Simulation summary

Within PBE+D3, CaTe2O5 in P21/c is found to have a calculated band gap of 3.24 eV.
1:2 ordered perovskite Nb2MgBa3O9 was studied in revPBE, where its calculated band gap equals 2.84 eV.